Computed values

In experiments on ZnO (zincite, P63mc), the formation enthalpy is -348.3 kJ/mol (298 K). DFT (r2SCAN) predicts that rock-salt ZnO (Fm-3m) has a formation energy from the elements of -1.56 eV/atom. hybrid DFT (HSE06) predicts that Al<sub>6</sub>RhIrNb<sub>4</sub> (P-3m1) (remark: doubtful: it includes the strain energy of another functional's geometry) has a formation energy from the elements of -0.74 eV/atom.